DFT results

TiAuS2 [R-3m]; r²SCAN+rVV10; density 6.92 g/cm³; cohesive energy 4.78 eV/atom; states at Fermi level 0.385 per eV per atom
InTi3N5 [P4/nmm]; r²SCAN; density 4.55 g/cm³; energy above competing phases 95 meV/atom; cohesive energy 5.74 eV/atom; states at Fermi level 0.33 per eV per atom
Si3BP5 [P21]; r²SCAN+rVV10; density 2.67 g/cm³; energy above competing phases 100 meV/atom; cohesive energy 4.42 eV/atom
WZrC2 [P4/mmm]; r²SCAN; density 10.80 g/cm³; cohesive energy 7.57 eV/atom; states at Fermi level 0.354 per eV per atom
Ga3Ni6SiAs2 [Pmn21]; r²SCAN; density 7.82 g/cm³; cohesive energy 4.26 eV/atom; states at Fermi level 0.298 per eV per atom
ZnIr2Fe [Fm-3m]; r²SCAN; density 15.60 g/cm³; energy above competing phases -22 meV/atom; cohesive energy 5.34 eV/atom; states at Fermi level 0.28 per eV per atom
Hf2Te5 [P21/m]; r²SCAN+rVV10; density 7.75 g/cm³; energy above competing phases 17 meV/atom; cohesive energy 4.53 eV/atom; states at Fermi level 0.05 per eV per atom
PbSi6 [P-3m1]; r²SCAN; density 4.04 g/cm³; energy above competing phases 22 meV/atom; cohesive energy 4.38 eV/atom; states at Fermi level 0.10 per eV per atom
Zn5CN2 [P3]; r²SCAN+rVV10; density 6.11 g/cm³; energy above competing phases 72 meV/atom; cohesive energy 3.23 eV/atom; states at Fermi level 0.12 per eV per atom
Fe2IrBe [P4/nmm]; r²SCAN; density 11.19 g/cm³; energy above competing phases 144 meV/atom; cohesive energy 5.24 eV/atom; states at Fermi level 0.51 per eV per atom
NbYSrBaO6 [F-43m]; r²SCAN; density 5.63 g/cm³; energy above competing phases 38 meV/atom; cohesive energy 6.50 eV/atom
CaCeEuYBi2Au2O12 [P1]; r²SCAN; density 8.18 g/cm³; cohesive energy 5.04 eV/atom
MgY2SiO6 [P21/c]; r²SCAN+U; density 4.39 g/cm³
SnNiSb2S6 [P-3m1]; r²SCAN+rVV10; density 4.69 g/cm³; energy above competing phases 68 meV/atom; cohesive energy 3.59 eV/atom; states at Fermi level 0.09 per eV per atom
Ge3As2Se3 [P21]; r²SCAN+rVV10; density 4.87 g/cm³; energy above competing phases 8 meV/atom; cohesive energy 3.51 eV/atom
Mn2TiZr [Fm-3m]; r²SCAN; density 6.15 g/cm³; energy above competing phases 109 meV/atom; cohesive energy 4.23 eV/atom; states at Fermi level 1.64 per eV per atom
SnTc3 [Pmmn], NSP calculation; r²SCAN; density 10.94 g/cm³; cohesive energy 5.37 eV/atom; states at Fermi level 0.761 per eV per atom
Te2S3 [Cm]; r²SCAN+rVV10; density 4.46 g/cm³; energy above competing phases 76 meV/atom; cohesive energy 2.77 eV/atom
TiHf3N5 [C2/m]; r²SCAN; density 9.89 g/cm³; energy above competing phases 55 meV/atom; cohesive energy 7.14 eV/atom; states at Fermi level 0.17 per eV per atom
TeSO [P21]; r²SCAN+rVV10; density 4.15 g/cm³; energy above competing phases 89 meV/atom; cohesive energy 3.32 eV/atom; states at Fermi level 0.04 per eV per atom
Mo3VS8 [P-6m2]; r²SCAN; density 4.36 g/cm³; energy above competing phases 4 meV/atom; cohesive energy 4.76 eV/atom; states at Fermi level 0.06 per eV per atom
FeBiCaO4 [I4mm]; r²SCAN+U; density 6.82 g/cm³; energy above competing phases 117 meV/atom
rock-salt titanium monocarbide [Fm-3m]; r²SCAN; density 4.91 g/cm³; energy above competing phases -48 meV/atom; cohesive energy 7.13 eV/atom; states at Fermi level 0.12 per eV per atom [observed: density 4.93 g/cm³ (cubic, 293 K), cohesive energy 1370 kJ/mol (B1)]
FeCoSe3 [P21/m]; r²SCAN+rVV10; density 6.05 g/cm³; energy above competing phases 73 meV/atom; cohesive energy 3.91 eV/atom; states at Fermi level 0.46 per eV per atom